Computed values

* hydrogenated amorphous SiCN with 39 atomic percent hydrogen (simulated as Si36N22C28H54), reaction Si-N + H2O → Si-OH + H-N of one molecule with one Si-N bond, one site selected as typical, initial bond length 1.77 Å, attacked Si linked to 1 N and 3 C, leaving-group N to 3 Si at 113° and 119° to the bond being broken: r²SCAN+rVV10 (remark: this method missed its lab check on reaction energies; the glass is a bond-switching model) reaction energy (from the free gas and the empty glass, negative if favourable) 0.33 eV
* D513 Ni2Al3(11-20) with one adsorbed Cl atom per cell, surface cell area 135 Å²: DFT-r2SCAN mean Al-Cl bond length between added atoms and the substrate 2.21 Å, mean Ni-Cl bond length between added atoms and the substrate 2.43 Å
* hydroxylated monoclinic ZrO2 (-111) surface with a bridging OH density of 4.5 nm⁻², reaction O-H* + Ru(tmm)(CO)3 → O-Ru(CO)3(tmm·H)* (Ru(tmm)(CO)3 = tricarbonyl(trimethylenemethane)ruthenium) at a full inhibitor layer of bis(dimethylamino)dimethylsilane (bound by SiMe2(NMe2)2 + H* → SiC4H12N* + C2H7N; 2.3 per nm²), less one molecule per cell,, lateral cell area 1.33 nm², under 10 Pa of gas: transition-state theory on rev-vdW-DF2//r²SCAN+rVV10 (remark: not checked against measurements; with estimated vibrations) log10 of the rate constant of the reaction from the adsorbed state in s⁻¹ (250 °C) 0.3
* single Cu atom on free-standing monolayer 1H-MoS2 doped with O at both S sites of one column: rev-vdW-DF2 on r²SCAN+rVV10 geometries (remark: not checked against measurements) barrier to pass through the sheet from where it lands 3.94 eV
* Si(110) with H termination away from the reaction site, reaction GeH4(g) → GeH3* + H* (dissociative adsorption) at two top atoms that surface each other across a trough (bare Si and bare Si), in-plane supercell area 1.25 nm²: transition-state theory on RPBE//r²SCAN+rVV10 (remark: r2SCAN+rVV10 missed its lab check on barriers; a barrierless path may exist; the saddle may be that of another motion) log10 of the rate of crossing the barrier in s⁻¹ (from the gas at 1 Torr, per free site, 400 °C) 0.2, log10 of the rate of crossing the barrier in s⁻¹ (from the gas at 1 Torr, per free site, 600 °C) 0.8, log10 of the rate of crossing the barrier in s⁻¹ (from the gas at 1 Torr, per free site, 800 °C) 1.3, log10 of the rate of crossing the barrier in s⁻¹ (from the gas at 1 Torr, per free site, 1000 °C) 1.6
* interstitial O in the subsurface of Si-terminated NbSi2(10-12), O areal density 1.0 nm⁻², energetically preferred site in the top 2.15 Å of the solid: rev-vdW-DF2 vibrational frequency of O in the fixed host (lowest of three modes) 250 cm⁻¹, vibrational frequency of O in the fixed host (middle of three modes) 316 cm⁻¹, vibrational frequency of O in the fixed host (highest of three modes) 587 cm⁻¹
* CaIr2B2 (Fddd, No. 70), r2SCAN-relaxed structure, a < b < c: DFT-HSE06 mean Fermi velocity 5.92 ×10⁵ m/s
* the gas-phase dissociative electron attachment e⁻ + NMe2Pr → CH3NCH2CH2CH3 + CH3⁻, parent molecule: N,N-dimethylpropylamine: CCSD(T)//ωB97X-D3(BJ) (remark: not checked against measurements) thermochemical threshold energy at 0 K 3.21 eV
* a-HfO2, one N2 molecule, static structure, most stable location in one simulation box, center-to-nearest-atom distance in undisturbed glass: 1.79 Å, shortest contact: N···O 2.26 Å: r²SCAN+rVV10 (remark: a learned potential made the glass; bonds of the glass change; for the intact gas, which may also react with the glass) Bader charge of the molecule -0.16 e, bond length in the molecule 1.112 Å, largest displacement of an atom of the glass 1.28 Å, strain energy of the glass 0.95 eV, strain energy that stays once the gas is removed 0.36 eV
* Al substituting for Sc at the Σ5 (210)[001] symmetric tilt grain boundary in L12 Al3Sc, 2.68 solute atoms per nm²: PBEsol + Landauer transport (remark: the same calculation in r2SCAN missed its lab check on pure metals' clean boundaries; may not be converged) specific resistance added to the clean boundary's 0.52 fΩ m², specific resistance 2.00 fΩ m², mean electron reflection probability 53.6 %, Landauer conductance per area 0.2684 ×10¹⁵ S/m²
* the gas-phase ion-pair formation e⁻ + SeO2Cl2 → SeO2Cl⁺ (rearranged) + Cl⁻ + e⁻: r²SCAN-D4//ωB97X-D3(BJ) (remark: not checked against measurements) thermochemical threshold energy at 0 K 8.26 eV
* gas-phase reaction B(iPr)Cl2 → BHCl2 + propene: r²SCAN-D4//PBE0-D3(BJ) (remark: not checked against measurements) reaction enthalpy at 298 K 132.6 kJ/mol
* amorphous mixed oxide of indium, gallium and zinc in the atomic proportions 4:1:1, hydroxyl's O at an O vacancy holding two H (charge +2): DFT-r2SCAN (remark: such values missed their lab check; a learned potential made the glass; some sites include a lasting rearrangement of the glass) size of the quadrupole coupling C_Q of ¹⁷O (mean over 4 sites) 5.14 MHz, size of the quadrupole coupling C_Q of ¹⁷O (lowest of 4 sites) 3.26 MHz, size of the quadrupole coupling C_Q of ¹⁷O (highest of 4 sites) 6.13 MHz, scatter (1σ) of the size of the quadrupole coupling C_Q of ¹⁷O (over 4 sites) 1.28 MHz
* amorphous Al2O3 film surface with an areal OH density of 7.2/nm², HfCl4 adsorbed on a full inhibitor layer of ethanol (bound by EtOH + OH* → C2H5O* + H2O; 5.4 per nm²), less one molecule per cell,, in-plane cell area 1.11 nm²: r²SCAN+rVV10 (remark: not checked against measurements; one patch of a glass that a learned potential made; the slab has a lower form) molecular adsorption energy (negative if bound) -1.50 eV
* monocation [Si(OH)3(H2O)2]⁺ in water solution, trigonal-bipyramidal geometry, singlet state: ωB97M-V/SMD//B3LYP-D4 with no outer waters intrinsic atomic orbital charge on Si 1.93 e, mean intrinsic atomic orbital charge per hydroxide ligand -0.48 e, mean intrinsic atomic orbital charge per water ligand 0.26 e, intrinsic atomic orbital charge on the most positive H 0.464 e
* hydrogenated amorphous carbon (a-C:H) with 36% H (modelled as C96H54), reaction C=C + H2O → C(OH)-CH of one molecule with one C=C bond, at one 1.37 Å bond picked for a low product, with the attacked C bonded to 1 H and 2 C, and the double bond's other C to 3 C at angles of 108° and 127° to the bond: rev-vdW-DF2 on r²SCAN+rVV10 geometries (remark: the same calculation in r2SCAN+rVV10 missed its lab check on reaction energies; the glass is a bond-switching model) reaction energy (from the free gas and the empty glass, negative if favourable) -0.76 eV
* Ti(N(CH3)2)4 adsorbed on Si-terminated C54-TiSi2(111): RPBE//rev-vdW-DF2 (remark: the same calculation in rev-vdW-DF2 missed its lab check) adsorption energy (negative if bound) 0.38 eV, formation energy (against Ti(s), CH4(g), NH3(g) and H2(g)) 8.10 eV
* clean Si0.75Ge0.25(001) 2x1, reaction GeH4(g) → GeH3* + H* (dissociative adsorption) at the two atoms of one dimer (bare Si and bare Si), in-plane supercell area 2.41 nm²: rev-vdW-DF2//r²SCAN+rVV10 (remark: r2SCAN+rVV10 missed its lab check on barriers; one random arrangement of the alloy) activation barrier (from the adsorbed state) 0.50 eV, transition-state energy (relative to the separated reactants) 0.01 eV, reverse barrier 2.12 eV, overall barrier (largest rise from any state to a later one) 0.50 eV
* an O vacancy near the interface of Al2O3 on Al0.25Ga0.75N(0001), 1.1 Å into the amorphous Al2O3 from interface 2, the N face, (000-1), of Al0.25Ga0.75N against Al2O3: HISS (remark: one site in one model; a metastable level in HSE06; the defect moves or rebonds away from this site; the same calculation in HSE06 missed its lab check) transition level above valence band of Al0.25Ga0.75N (+1/0) 1.94 eV
* gaseous InCl3(py), name: trichloro(pyridine)indium: ωB97X-D3(BJ) Hirshfeld charge on the In atom 0.53 e, Hirshfeld charge on each Cl atom -0.28 e, Hirshfeld charge on the pyridine ligand 0.32 e
* NC4H8⁻ formation from ZrCl3(NC4H8) by gas-phase DEA with loss of neutral ZrCl3, ligand: pyrrolidino: r²SCAN-D4//ωB97X-D3(BJ) (remark: not checked against measurements) thermochemical threshold energy at 0 K 3.19 eV
* formation of CHC* and H* from C2H2* on the Al/Ni-terminated NiAl(110) slab with Al preadsorbed at an areal density of 12.8 nm⁻², slab cell with a surface area of 0.94 nm²: optB88-vdW//rev-vdW-DF2 (remark: not checked against measurements; an adsorbed state may be short-lived) reaction energy (each species adsorbed separately) 0.73 eV
* (111)-stacked superlattice of perovskite-structured SrTiO3 and LaAlO3, 2/2 cation-plane stacking, zero stress, P1 symmetry, pseudocubic a ≤ b ≤ c: DFT (LDA) (remark: not checked against measurements; functionals give different space groups; the cell is polar, so this may be a frozen ferroelectric's response; omits the quantum motion that keeps real SrTiO3 non-polar) ionic polarization from formal charges 4.2 μC/cm²
* Cr on Mo's site beside a vacancy of S in free-standing monolayer 2H-MoS2: r²SCAN+rVV10 (remark: a lower bound, as the guest's own compounds aren't counted; not checked against measurements) formation energy when neutral (Mo-rich, with Cr from bcc Cr) 2.42 eV, formation energy when neutral (S-rich, with Cr from bcc Cr) 1.04 eV